PBEsol gives the Pt<sub>Ti</sub><sup>0</sup> defect in AuPtTi<sub>2</sub> (P4/mmm, tetragonal) (32-atom cell) a density of states within about 0.4 eV of the Fermi energy of 1.072 states/eV per atom.